Calculated properties

N on O's site in amorphous In-Ga oxide (In:Ga = 1:1), at an O site originally bonded to Ga at 1.83 Å, In at 2.11 Å, In at 2.16 Å, Fermi level at the conduction band minimum, against ½N2 and ½O2; DD-PBE0 (remark: a learned potential made the glass; not checked against measurements, and a related check on crystals missed; one site in one model); formation energy (charge +1) 5.85 eV; formation energy (charge -1) 3.48 eV
strained Ge(001)-2x1:H (+1.5% in-plane, negative for compression), reaction H* + H* → H2(g) (recombinative desorption; both atoms leave one Ge atom) with both atoms from the first of two neighbouring top atoms that aren't dimerised (GeH-H and GeH-H), cell cross-section 2.64 nm² parallel to the surface; HSE06-D3(BJ)//r2SCAN+rVV10 (remark: r2SCAN+rVV10 missed its lab check on barriers); activation barrier 1.73 eV; reverse barrier (from the adsorbed products) 0.76 eV
anatase TiO2, Al_Ti–H_i, charge 0, C1 symmetry, atom: the defect's H, with 1 O as neighbours; r²SCAN; single-atom (Einstein) wavenumber (stiffest axis, with all other atoms held) 3477 cm-1; single-atom (Einstein) wavenumber (middle axis, with all other atoms held) 937 cm-1; single-atom (Einstein) wavenumber (softest axis, with all other atoms held) 734 cm-1
the reaction cyclo[C(C(C)(CH3))CHCHC(CH2)CHCH]* + O* → cyclo[C(C(C)(CH2))CHCHC(CH2)CHCH]* + OH* on Ru(0001); rev-vdW-DF2 (remark: the barrier may be too low, as DFT didn't follow the whole path); C-H distance in the transition state (breaking bond) 1.61 Å; H-O distance in the transition state (forming bond) 1.09 Å; magnitude of the transition state's imaginary frequency (rigid slab) 514 cm-1; net Bader charge on the adsorbate in the transition state -1.57 e; zero-point correction to the forward barrier -0.15 eV
gas-phase dissociation GeCl3(dmp) → GeCl3 + dmp, dmp: 3-dimethylaminopropyl; B2GP-PLYP-D3(BJ)//ωB97X-D3(BJ) (remark: not checked against measurements); bond dissociation energy at 0 K 3.46 eV
IrBr2⁻ + O dissociation channel of isolated IrOBr2⁻; ωB97M-V//ωB97X-D3(BJ) (remark: not checked against measurements; includes a large, rough spin-orbit shift); dissociation energy at 0 K 3.81 eV
gas-phase oxidative addition CoCp(CO) + SiH2Cl2 → Co(SiH2Cl)CpCl(CO); collision-limit rate theory on PBE0-D3(BJ)//ωB97X-D3(BJ) (remark: the same calculation in ωB97M-V missed its lab check on rates; no saddle was found, and the real rate may be far lower; needs a change of spin, so may be far slower; may be far slower at low pressure); log10 of an upper bound on the rate constant in cm³ molecule⁻¹ s⁻¹ (100 °C, singlet path, high-pressure limit) -11.7; log10 of an upper bound on the rate constant in cm³ molecule⁻¹ s⁻¹ (200 °C, singlet path, high-pressure limit) -12.6; log10 of an upper bound on the rate constant in cm³ molecule⁻¹ s⁻¹ (300 °C, singlet path, high-pressure limit) -13.1; log10 of an upper bound on the rate constant in cm³ molecule⁻¹ s⁻¹ (400 °C, singlet path, high-pressure limit) -13.4
interfacial Sn in the Cu(111)/SiO2(0001) coincidence interface (crystalline SiO2, α-quartz structure, O-terminated), interfacial solute density of one atom per 0.66 nm², 4:1 surface cells in coincidence at 0°, SiO2 side strained by 2.8% and 2.8%; r²SCAN (remark: not checked against measurements; an idealized interface, with no sites tried inside the SiO2; the conductor would break within itself first; the bare oxygen-rich face may have a lower form); free-surface segregation energy from a substitutional site in bulk Cu (negative if bound) (solute on the Cu fracture surface) -1.72 eV
amorphous 1:1:4 indium-gallium-zinc oxide, Ga atom (bonded to 4 O at 1.83 to 1.88 Å), defect-free, melt-quenched sample 1; r2SCAN with semicore states (remark: such values missed their lab check; a learned potential made the glass); quadrupole coupling C_Q of ⁷¹Ga 14.8 MHz
gas-phase reaction SiH2Cl2 + CH3CH(CH3)OH → SiHCl2OCH(CH3)2 + H2; PW6B95-D3(BJ)//ωB97X-D3(BJ); reaction enthalpy at 298 K -111.0 kJ/mol
rhombohedral LaAlO3, Ti_i center, optimal growth conditions for doping, Ti at -0.29 eV on a chemical-potential scale where the pure element is 0; r2SCAN with HSE06 band edges (remark: a lower state may be missing; not checked against measurements); formation energy with Fermi level at valence band top (charge +3) -3.51 eV; formation energy with Fermi level at valence band top (charge +2) -0.44 eV; formation energy with Fermi level at valence band top (charge +1) 3.20 eV; formation energy with Fermi level at valence band top (charge 0) 7.97 eV
monolayer h-BN, reaction Hf(NMe2)4 → Hf(NMe2)3* + NMe2* (dissociative adsorption), calculated in a cell of 1.35 square nanometers; rev-vdW-DF2//r2SCAN+rVV10 (remark: not checked against measurements); adsorption energy before reaction (negative if bound) -0.61 eV; reaction energy (from the separated reactants to the product, at the best site found) 0.78 eV
polar Pca2₁ phase of Hf0.5Zr0.5O2 with 6.25 cat.% Gd and compensating vacancies on 1.56% of O sites, -3% biaxial strain relative to the polar phase's (111) plane, lowest-energy orientation for this phase, one Hf15Zr15Gd2O63 SQS cell; r²SCAN (remark: not checked against measurements; 4f levels left out); calculated band gap (counting any defect levels) 3.85 eV
an isolated pair of neutral Fe and Au atoms, lowest electronic state found; scalar-relativistic r2SCAN; highest occupied orbital energy (1.4 Å apart) -3.33 eV; highest occupied orbital energy (1.5 Å apart) -3.60 eV; highest occupied orbital energy (1.6 Å apart) -3.93 eV; highest occupied orbital energy (1.8 Å apart) -4.30 eV; highest occupied orbital energy (2 Å apart) -4.56 eV; highest occupied orbital energy (2.2 Å apart) -4.76 eV
an O vacancy in amorphous InGaZnO4 (cooled at 270 K/ps); DD-PBE0 (remark: a learned potential made the glass; not checked against measurements); standard deviation over sites of the lowest single-hop barrier (charge +2, the vacancy moves) 0.32 eV
a-Si3N4 surface bearing 4.3 NH2 groups and 4.3 NH groups per nm², RuO4 adsorbed on a full inhibitor layer of HCOOH (bound by HCOOH + NH2* → CHO2* + NH3; 4.3 per nm²), less one molecule per cell,, at a gas pressure of 10 Pa, in a 1.16 nm² simulation cell; transition-state theory on r2SCAN+rVV10 (remark: not checked against measurements; one patch of a glass that a learned potential made; the slab has a lower form; with estimated vibrations); log10 of the equilibrium fractional coverage by the intact molecule, ignoring reactions (250 °C) -5.8